{"compound": "Al4 Ge3", "space_group": "Pnnm", "method": "r2SCAN meta-GGA", "average volume per atom [Å³ per atom]": 21.8}
{"compound": "As4 Ba2 Fe3 K2 P4 Ru5", "space_group": "Cmm2", "method": "DFT (PBEsol)", "maximum local moment m_max [Bohr magnetons]": 1.17, "J_s [T]": 0.00, "magnitude of the spin polarization at the Fermi level [%]": 0.00}